Computed values

Formula, Symmetry, Case, Method, Remark, Result
Eu1 In1 Pt4, F-43m, "Sr atom occupying a Eu lattice site (Sr_Eu), 1/4 substitution", MACE-MPA-0 (machine-learned potential), -, substitutional energy 0.48 eV
Ba2 I1 P1 (11-20), R-3m, d_slab = 11.7 Å, HSE06, -, calculated Eg (direct) 1.698 eV
Ga1 P1 Sr1, Pnma, -, r2SCAN+rVV10, -, volume 23.9 Å³ per atom
Bi1 In1 Ti6, Amm2, "neutral Ti vacancy defect (Vac_Ti) (site 4 of 4), 32-atom supercell, referenced to the pure elements", PBEsol, -, formation enthalpy 1.40 eV
PdSnSe2, R-3m, -, PET-OMat-S (machine-learned potential), without LO-TO splitting, highest Γ-point phonon frequency 141 cm⁻¹
half-Heusler LiZnAs (110), F-43m, d_slab = 16.6 Å, HSE06, -, EA 2.82 eV
Bi1 Mg3 Rh3, R-3m, "Au atom occupying a Bi lattice site (Au_Bi), 1/4 substitution", TM, -, DOS near EF (about ±0.4 eV) 0.272 states/eV per atom
O4 Sc2 Sr1, Fd-3m, "neutral O vacancy defect (Vac_O), 56-site supercell", r2SCANh, -, calculated width of the largest electronic gap close to EF 3.337 eV; calculated E_LUMO − E_HOMO 1.510 eV
Ag8 Ca3, Im-3m, "Pd atom occupying an Ag lattice site (Pd_Ag) (6-fold site), 1/32 substitution", HSE06, -, calculated E_LUMO − E_HOMO 0.000 eV
Ba1 Ir1 Ni1 Zn1 (11-20), R3m, d_slab = 4.3 Å, r2SCAN, -, E_surf 1.15 J/m²
Mg1 N2 Sn1, -, "(100) surface slab, ~9 Å thick ({10-10} of the parent hexagonal lattice), outermost Sn replaced by Pb", MGGAC, -, calculated Eg (direct) 0.266 eV
Ge3 Te4, -, "(001) surface slab, film thickness ~12 Å", TM, -, DOS near EF (about ±0.2 eV) 0.336 states/eV per atom